[r2SCAN+rVV10] Hg3PI3 (space group Pm): dNN(Hg–P) = 2.42 angstrom, dNN(Hg–I) = 2.72 angstrom
[DFT-r2SCAN] SrY (space group P4/nmm): shortest Y–Y distance = 3.46 angstrom, dNN(Sr–Y) = 3.88 angstrom
[DFT-r2SCAN] PbGaSbO6 (space group P-31c): dNN(Ga–O) = 1.97 angstrom, dNN(Sb–O) = 1.98 angstrom, dNN(Pb–O) = 2.20 angstrom
[r2SCAN+rVV10] Ba6Bi2NSe (space group P21/c): dNN(Ba–N) = 2.73 angstrom, dNN(Ba–Se) = 3.18 angstrom, dNN(Ba–Bi) = 3.51 angstrom